compound & system & functional & remark & quadrupole coupling C_Q of ⁷¹Ga [MHz] \\
\hline
non-crystalline InGaZnO$_{4}$ & Ga atom (bonded to 4 O; 3.38 Å from the defect) at interstitial H (charge +1; as a hydroxyl; nearest metals Ga at 2.3 Å, Zn at 2.4 Å, Zn at 2.6 Å, In at 2.8 Å and In at 2.8 Å) & HSE06 on r²SCAN geometries & such values missed their lab check; a learned potential made the glass; includes a lasting rearrangement of the glass; the sign means little, as η is near 1 & -17.8 \\